DFT results

| Formula | Functional | First-neighbor distance r(Ge–S) [angstrom] | First-neighbor distance r(Cu–S) [angstrom] | First-neighbor distance r(Cd–S) [angstrom] |
|---|---|---|---|---|
| stannite copper cadmium germanium sulfide | r2SCAN | 2.25 | 2.30 | 2.54 |